First-principles data

r2SCAN meta-GGA gives Ag3Au3InSn (P-6m2) (1 + 1 superlattice) (remark: doubtful: the average over energy may be far from the value at the Fermi level itself, and can even change the other way) a density of states N(E) averaged over approximately EF ± 0.4 eV of 0.281 states/eV per atom.
DFT (PBEsol) predicts that CoNiSi4 (R-3m) has a density of states N(E) averaged over approximately EF ± 0.4 eV of 0.185 states/eV per atom.